DFT results

The point defect Cd_In (6-fold site) in In3S4 (I41/amd, #141) (1 in 12) was studied in SCAN+rVV10 (remark: doubtful: it includes the strain energy of another functional's geometry), where its substitution energy equals -0.72 eV.
The neutral point defect V_In (site 2 of 3) in ordered Sc0.2In0.6Ga0.2N (R3m, #160) (30-atom cell, from the pure elements) was studied in PBEsol, where its defect formation energy equals 6.37 eV.